Calculated properties

Crystal  Symmetry  Theory  Result
KAgZnF6  R-3m  r2SCAN meta-GGA  maximum local magnetic moment 0.86 μ_B; magnetic polarization J 0.00 T; min(E_non-FM) − E_FM -87 meV per magnetic atom
ZnNi₂Co₂O₅  I4/mmm, tetragonal  r2SCAN+U  net magnetic moment μ 0.00 μ_B/atom